First-principles data

r²SCAN predicts that a neutral zirconium antisite on the magnesium site (Zr_Mg) in MgZr₃N in Pmmm, orthorhombic (30 atoms/cell) has a mean outward NN displacement Δr around the defect of 0.009 Å and a greatest distance moved by any host atom of 0.117 Å.
HSE gives gallium at the indium position (Ga_In) in Mg₂AgInTe₄ in I4̄2m, tetragonal (substituted fraction x = 1/4) a calculated width of the largest electronic gap close to EF of 2.028 eV and a calculated ε(lowest unoccupied) − ε(highest occupied) of 2.028 eV.
HSE predicts that silicon at the antimony position (Si_Sb) in Cs₂SnSb₂ in C2/c, monoclinic (substituted fraction x = 1/12) has a substitutional energy of 1.7 eV.
r²SCAN predicts that a neutral C interstitial in CaMg8Y3 in P3m1 (36-atom cell) has an average DOS within approximately ±0.4 eV of the Fermi level of 0.773 states/eV per atom.
r²SCAN predicts that a neutral Pd vacancy (12-fold site) in VPd5As in P4/mmm (28-atom cell) has a mean outward NN displacement Δr around the defect of -0.045 Å and a greatest distance moved by any host atom of 0.065 Å.
HSE gives MgSi₂O₅ in Cmcm, orthorhombic a calculated band gap of 6.3 eV.
HSE gives ordered Hf₂In₀.₅Ga₀.₅N (112̄0) in P6̄m2, hexagonal (thickness t = 8.0 Å) (remark: doubtful) an average DOS within approximately ±0.2 eV of the Fermi level of 0.374 states/eV per atom.
HSE predicts that bromine at the oxygen position (Br_O) (6-fold site) in Sr₆HfO₈ in Fm3̄m, cubic (x_Br = 6.25%) has a calculated width of the largest electronic gap close to EF of 4.762 eV and a calculated ε(lowest unoccupied) − ε(highest occupied) of 0.000 eV.
optB88-vdW predicts that CrRu₃ (001) in Pmmn, orthorhombic (thickness t = 4.6 Å) (remark: doubtful: it includes the strain energy of another functional's geometry) has a surface energy per unit area of 2.9 J/m^2.
MACE-MPA-0 (machine-learned potential) gives LaNi₄Zn₂ in I4/mmm, tetragonal a Hill-averaged shear modulus GH of 39.68 GPa, a modulus of elasticity (Hill average) of 105.7 GPa, a C11 of 160.6 GPa, a C12 of 91.13 GPa, a C13 of 65.77 GPa and a C33 of 179.8 GPa.
PBEsol+SOC predicts that a neutral zirconium vacancy (V_Zr) in CaHe₂ZrF₆ in Fm3̄m, cubic (40 atoms/cell) (remark: doubtful: the cell's symmetry or starting geometry may have kept it from a lower structure) has a largest local spin magnetic moment μ_spin of 0.585 μ_B.
SCAN+rVV10 predicts that chlorine at the sulfur position (Cl_S) (next to 1 Ag, 2 Sc and 1 Zr) in ScAgZrS₄ in Imma, orthorhombic (substituted fraction x = 1/16) has a calculated width of the largest electronic gap close to EF of 0.925 eV and a calculated ε(lowest unoccupied) − ε(highest occupied) of 0.000 eV.
TM predicts that W2O3I4 in C2/m has a calculated band gap of 0.0 eV.
r²SCAN gives a neutral titanium vacancy (V_Ti) (next to 1 Sn and 11 Ti) in Ti₈Sn in I4/mmm, tetragonal (27 atoms/cell) a mean outward NN displacement Δr around the defect of 0.028 Å and a greatest distance moved by any host atom of 0.104 Å.
rVV10 predicts that Na substituting for As in beta-As2Te3 in R-3m (1 in 14) has a calculated width of the largest electronic gap close to EF of 0.324 eV and a calculated ε(lowest unoccupied) − ε(highest occupied) of 0.000 eV. As measured, undoped As2Te3 (C2/m) has a band gap of 1.0 eV (298 K).
r²SCAN predicts that Ta₃WB₄ in Cm, monoclinic has a calculated band gap of 0.0 eV.